DFT (r2SCAN) run on Li₂NbS₃ (P-1) finished: total magnetic moment per atom = 0.0 μB/atom
hybrid DFT (HSE06) run on NaTaSi₂O₇·3H₂O (P1) finished: theoretical Eg (direct) = 6.04 eV, theoretical band gap with SOC = 5.96 eV